{"formula": "cubic BN", "case": "H_i–Va_N complex, +1 charge state, S = 1/2, near-C3v symmetry", "xc": "r²SCAN on HSE06 geometries", "net spin magnetization summed over all B sites [electrons]": 0.73, "net spin magnetization summed over all H sites [electrons]": 0.16, "net spin magnetization summed over all N sites [electrons]": 0.11}